{"compound": "SeBr", "space_group": "Aea2", "method": "rev-vdW-DF2", "distance from Br to its farthest first-shell neighbor [angstrom]": 2.466}
{"compound": "CuBr2", "space_group": "No. 12", "system": "+0.8% (001) biaxial strain", "method": "r2SCAN+D3(BJ)", "distance from Br to its farthest first-shell neighbor [angstrom]": 2.413, "ε⊥ (normal to the (001) plane) [%]": -0.580}
{"compound": "Li4Cl3Br", "space_group": "C2/m", "system": "+3% biaxial strain in the (001) plane", "method": "PBEsol", "distance from Br to its farthest first-shell neighbor [angstrom]": 2.715, "ε⊥ (normal to the (001) plane) [%]": -1.718}
{"compound": "Ru2PS2Br", "space_group": "No. 4", "system": "+2.25% (001) biaxial strain", "method": "LDA", "distance from Br to its farthest first-shell neighbor [angstrom]": 2.712, "ε⊥ (normal to the (001) plane) [%]": -0.946}